With DFT (PBEsol), we obtain for InAl3P2Sb2 (#160) a bulk modulus of 62 GPa.

Calculations on CaMnRuGe2 (I-4m2) with PET-OMat-S (machine-learned potential) yield a bulk modulus of 89 GPa.

Calculations on WCo2Ni (#119) with DFT (PBEsol) yield a bulk modulus of 288 GPa.

Calculations on Al5GaN5P (#146) with PET-OMat-S+D3(BJ) (machine-learned potential) yield a bulk modulus of 164 GPa.

With DFT (PBEsol), we obtain for Ti2Pd5 (#15) a bulk modulus of 187 GPa.

With r2SCAN meta-GGA, we obtain for Ca4Ru4BC3 (#107) a bulk modulus of 60 GPa.

Calculations on Hf4AuS8 (#216) with DFT (PBEsol) yield a bulk modulus of 71 GPa.

With SevenNet-l3i5 (machine-learned potential), we obtain for ZnCdGaNO2 (#4) a bulk modulus of 128 GPa.

With SevenNet-0+D3(BJ) (machine-learned potential), we obtain for Ca2AlCrF10 (#2) a bulk modulus of 53 GPa.

Calculations on ZrTa2Si2 (P4/mbm) with DFT (PBEsol) yield a bulk modulus of 194 GPa.

Calculations on Ir4Ni5 (#139) with PET-OMat-S (machine-learned potential) yield a bulk modulus of 255 GPa.

Calculations on Ag5Cu3 (#12) with MEAM (force field) yield a bulk modulus of 125 GPa.

Calculations on Sc2Pd4Zn3 (C2/m) with PET-OMat-S (machine-learned potential) yield a bulk modulus of 116 GPa.

With DFT (PBEsol), we obtain for Mg2ZnHgTe4 (Pm) a bulk modulus of 41 GPa.

With r2SCAN meta-GGA, we obtain for Zr8NbMoGa6 (#121) a bulk modulus of 128 GPa.

Calculations on Cd2SeS (#65) with DFT (PBEsol) yield a bulk modulus of 52 GPa.

Calculations on CoVS3 (#11) with DFT (PBEsol) yield a bulk modulus of 101 GPa.

Calculations on Cs4BeAs2 (R-3m) with DFT-LDA yield a bulk modulus of 17 GPa.

Calculations on YSc3O6 (#31) with DFT (PBEsol) yield a bulk modulus of 149 GPa.

Calculations on MnRhPtAl (#216) with PET-OMat-S (machine-learned potential) (remark: doubtful: the cell is unstable against strain in DFT) yield a bulk modulus of 178 GPa.

With DFT (PBEsol), we obtain for CdSn4Se5 (#139) a bulk modulus of 55 GPa.

Calculations on VCu2 (#191) with DFT (PBEsol) yield a bulk modulus of 188 GPa.

Calculations on Ti7AlO12 (#1) with SevenNet-0 (machine-learned potential) yield a bulk modulus of 183 GPa.

With MACE-MPA-0 (machine-learned potential), we obtain for NiAuSn4 (#123) a bulk modulus of 75 GPa.